First-principles data

At the DFT-HSE06 level, P substituting for N (next to 3 Ga and 3 Y) in Y2Sc2GaN5 in R3m (1 in 15) shows a calculated largest energy gap near the Fermi level of 1.232 eV and a calculated ε(lowest unoccupied) − ε(highest occupied) of 1.232 eV.

At the MACE-MPA-0 (machine-learned potential) level, CoNiCu₅ in No. 15 shows a speed of sound (shear waves, polycrystal) of 2.554 km s⁻¹ and a θD^el of 375.7 K.

According to DFT-r2SCAN, gold substituting for nickel in Pt₂NiZn in No. 123 (1 of 8 replaced) has a N(E) within ~0.4 eV of EF of 0.630 states/eV per atom, a spin polarization near EF of -36.40 %, a total magnetic moment per cell of 8.671 μ_B and a largest atomic spin magnetic moment of 0.877 μ_B.

According to DFT-r2SCAN, CoCuPt₂NiAl₅ in No. 38 has a compression modulus of 172 GPa.